With r2SCAN+rVV10, we obtain for a surface O atom (bonded to H and Si, and to Zn of the adsorbate; donating an H bond to O; level with the adsorbate-free surface's top heavy atom; one of 2 alike) beside intact adsorbed ZnCl2 on (101)-oriented α-cristobalite SiO2 with a single-silanol surface concentration of 4.9 × 10¹⁴ cm⁻² (surface coverage 0.61 nm⁻²) a bond length O-H of 0.97 Å, a bond length O-Si of 1.66 Å, a bond length O-Zn (to the adsorbate) of 2.12 Å and a hydrogen-bond length from H to its acceptor (donated to O) of 2.24 Å.